crystal	space group	case	functional	result
SnSiTe3	P-31m	-	rev-vdW-DF2	density of states within about 0.4 eV of the Fermi energy 0.362 states/eV per atom
A15 Nb3Ir	-	substitutional nickel impurity at the iridium site (NiIr), 1 in 8	r2SCAN meta-GGA	density of states within about 0.4 eV of the Fermi energy 0.740 states/eV per atom
La2IrGe3	Fmmm	substitutional palladium impurity at the iridium site (PdIr), 1 in 4	DFT-LDA	density of states within about 0.4 eV of the Fermi energy 0.479 states/eV per atom
SrCa2Au	P4/mmm	neutral calcium monovacancy (VCa), 32-atom cell	AM05	density of states within about 0.4 eV of the Fermi energy 0.835 states/eV per atom
Ca3Ni7B2	C2/m	-	N12	density of states within about 0.4 eV of the Fermi energy 0.397 states/eV per atom
CaScPt2Al	I-4m2	neutral aluminum monovacancy (VAl), 45-atom cell	DFT (PBEsol)	density of states within about 0.4 eV of the Fermi energy 0.560 states/eV per atom
Sc4Rh8Zn2CdGa	I4/mmm	-	BEEF-vdW	density of states within about 0.4 eV of the Fermi energy 0.427 states/eV per atom
BaCu2Si	R-3m	substitutional nickel impurity at the copper site (NiCu), 1 in 16	DFT (PBEsol)	density of states within about 0.4 eV of the Fermi energy 0.474 states/eV per atom
Ge7Si5C4	P1	-	HSE06 hybrid DFT	density of states within about 0.4 eV of the Fermi energy 0.100 states/eV per atom
L12 Ni3Ge	Pm-3m	substitutional silicon impurity at the germanium site (SiGe), 1 in 8	DFT-LDA	density of states within about 0.4 eV of the Fermi energy 0.685 states/eV per atom
rutile VO2	-	substitutional selenium impurity at the oxygen site (Se_O), 25% Se	DFT-LDA	density of states within about 0.4 eV of the Fermi energy 0.588 states/eV per atom; spin polarisation near the Fermi level 67.49 %; total magnetic moment per cell 2 μB; maximum local spin moment 1.297 μB
Ti4NbCN4	R3m	neutral N vacancy (site 1 of 4), 40-atom cell	HSE06 hybrid DFT	density of states within about 0.4 eV of the Fermi energy 0.294 states/eV per atom
hexagonal Cr2N	-	substitutional indium impurity at the chromium site (InCr), 1 in 18	OFR2	density of states within about 0.4 eV of the Fermi energy 1.043 states/eV per atom
Y3Pd2Al7	R-3m	-	r2SCAN meta-GGA	density of states within about 0.4 eV of the Fermi energy 0.455 states/eV per atom
U2Ir2Sn	P4/mbm	-	HISS	density of states within about 0.4 eV of the Fermi energy 0.437 states/eV per atom; spin polarisation near the Fermi level 11.17 %; maximum local spin moment 1.934 μB
SnSi5C2	Pmm2	-	SCAN	density of states within about 0.4 eV of the Fermi energy 0.257 states/eV per atom
Hf3Ge	P1	neutral hafnium monovacancy (VHf) (next to 4 Ge), 32-atom cell	r2SCAN meta-GGA	density of states within about 0.4 eV of the Fermi energy 0.834 states/eV per atom
IrAl3	Pnma	-	HSE06 hybrid DFT	density of states within about 0.4 eV of the Fermi energy 0.191 states/eV per atom
CaCd3O4	P4/mmm	-	DFT (PBEsol)	density of states within about 0.4 eV of the Fermi energy 0.154 states/eV per atom
Y3Pd2	P4/mbm	-	DFT (PBEsol)	density of states within about 0.4 eV of the Fermi energy 1.012 states/eV per atom
Hf8B5C3	I4/mmm	-	WC	density of states within about 0.4 eV of the Fermi energy 0.404 states/eV per atom
TiAl3	I4/mmm	-	HLE17	density of states within about 0.4 eV of the Fermi energy 0.423 states/eV per atom
NiTeBr	P-1	-	DFT-LDA	density of states within about 0.4 eV of the Fermi energy 0.807 states/eV per atom
Hf2Zr2Ti3N7	R3m	-	SG4	density of states within about 0.4 eV of the Fermi energy 0.356 states/eV per atom